First-principles data

Task: estimate the r2SCAN on HSE06 geometries result for the vacancy-Si pair (V_{Ge}–Si_{Ge}) in tetragonal GeO₂ (net charge -2, spin quantum number 1, approx. C1 local symmetry).
Answer: net spin on all the Ge atoms -0.04 electrons, net spin on all the O atoms 2.04 electrons and net spin on all the Si atoms -0.01 electrons